Simulation summary

Within HSE06 ΔSCF on r2SCAN geometries, a Zn atom (with a share of the trapped electrons; neighbours O at 1.91, 2.00 and 2.12 Å; nearest metal Zn at 2.48 Å; 3.45 Å from the defect) at interstitial H (charge -1; as a hydroxyl; nearest metals Zn at 2.4 Å, Ga at 2.4 Å, Zn at 2.5 Å, Zn at 2.6 Å and Ga at 2.6 Å) in amorphous phase of In-Ga-Zn-O with 1:3:6 cation stoichiometry (remark: not checked against measurements; a learned potential made the glass; metals trap two of the electrons, and in HSE06 such forms are almost never as stable as charge +1; includes a lasting rearrangement of the glass; without the cell's charged background, about 0.2 eV higher per unit of positive charge) is found to have a ΔBE(Zn 2p) relative to the Zn mean in the defect-free film of 0.15 eV. Within HSE06 ΔSCF on r2SCAN geometries, a Zn atom (with a share of the trapped electrons; neighbours O at 1.90, 2.10 and 2.15 Å; nearest metal Zn at 2.37 Å; 1.97 Å from the defect) at an O vacancy holding one H (charge -1; as H on metal; the missing O was bonded to 4 Zn; nearest metals Zn at 1.8 Å, Zn at 1.8 Å, Zn at 2.0 Å, Zn at 2.2 Å and Ga at 3.1 Å) in gallium zinc oxide (amorphous, 1 Ga per 2 Zn) (remark: not checked against measurements; a learned potential made the glass; it may ionize in a larger cell; metals trap two of the electrons, and in HSE06 such forms are almost never as stable as charge +1; without the cell's charged background, about 0.2 eV higher per unit of positive charge) is found to have a ΔBE(Zn 2p) relative to the Zn mean in the defect-free film of -0.56 eV. A Zn atom (with a share of the trapped electrons; neighbours O at 1.98, 2.07 and 2.09 Å; nearest metal Zn at 2.54 Å; 1.74 Å from the defect) at an O vacancy (charge 0; the missing O was bonded to 4 Zn; nearest metals Zn at 1.3 Å, Zn at 1.7 Å, Zn at 1.8 Å, Zn at 2.9 Å and Zn at 3.5 Å) in amorphous Ga-Zn oxide (Ga:Zn = 1:5) was studied in HSE06 ΔSCF on r2SCAN geometries (remark: not checked against measurements; a learned potential made the glass), where its ΔBE(Zn 2p) relative to the Zn mean in the defect-free film equals -0.17 eV. Within LAK ΔSCF on r2SCAN geometries, a Zn atom (neighbours O at 1.94, 2.00 and 2.13 Å; H at 1.54 Å; nearest metal Zn at 2.83 Å; 1.54 Å from the defect) at an O vacancy with one H 3.9 Å away (charge -1; as H on metal; the missing O was bonded to 2 Ga and 1 Zn; the metals nearest to the vacant site are Ga at 1.3 Å, Ga at 2.1 Å, In at 2.1 Å, Ga at 3.3 Å and Ga at 3.4 Å) in amorphous In-Ga-Zn oxide (In:Ga:Zn = 1:2:1) (remark: not checked against measurements; a learned potential made the glass; metals trap two of the electrons, and in HSE06 such forms are almost never as stable as charge +1; without the cell's charged background, about 0.2 eV higher per unit of positive charge) is found to have a ΔBE(Zn 2p) relative to the Zn mean in the defect-free film of 0.24 eV.